Computed values

TiCu4 (Pnma), (001) surface, 12.8 Å film by DFT-r2SCAN => calculated E_gap 0.0 eV
BaMg2Sn2 (P4/nmm), (100) surface, 4.9 Å film by DFT-PBEsol => workfunction 3.3 eV
Nb3V8Al (P3m1, trigonal), W substitutional on vanadium (site 2 of 4), substituted fraction x = 1/24 by DFT-PBEsol => substitution energy 0.1 eV
InCu3Au4Sn4 (C2/m, monoclinic) by DFT-r2SCAN => formation energy 0.0 eV atom⁻¹